Simulation summary

With r²SCAN+rVV10, we obtain for V2SSe3 (Pmn21, #31) ((001) in-plane biaxial strain of +3%) a computed Eg of 0.00 eV.

Calculations on CH3Br (Cmc21, #36) with HSE06+D3 yield a computed Eg of 6.03 eV.

Calculations on Ge3Si3N8 (R3, #146) (under uniaxial strain of +1.5% in the [0001] direction) with TASK yield a computed Eg of 4.33 eV.

Calculations on Pb5MgSeTe5 (P3m1, #156) with hybrid DFT (HSE06) yield a computed Eg of 0.96 eV.

Calculations on MoSnSSe3 (Cm, #8) with hybrid DFT (HSE06) yield a computed Eg of 0.00 eV.

With hybrid DFT (HSE06), we obtain for YScAl2N4 (R3m, #160) a computed Eg of 1.20 eV.

Calculations on V3SSe5 (Cm, #8) (fixed Mo3SSe5 cell) with rev-vdW-DF2 yield a computed Eg of 0.00 eV.

Calculations on Sc3UCo6Ge2 (P3m1) (+1% biaxial strain in the (0001) plane) with HISS yield a computed Eg of 0.00 eV.